Calculated properties

HSE06-D3(BJ)//r2SCAN+rVV10 run on bare α-quartz SiO2(0001), closed by siloxane bridges, etch step (*O)2SiF2 + HF(g) + HF(g) → (*O)SiF3 + *OH + HF(g) (HF breaking the Si-O back bond, with a second HF as the proton's relay; once the site has reacted with 2 HF), 1.44 nm² cell (remark: not checked against measurements) finished: coadsorption energy E_coads of both reactant molecules (negative = bound) = -0.70 eV, ΣE(isolated products) − ΣE(isolated reactants) = -0.24 eV, reaction energy from separated reactants to separated products at the most favorable site found = -0.50 eV, reaction energy before product desorption (relative to isolated reactants) = -0.56 eV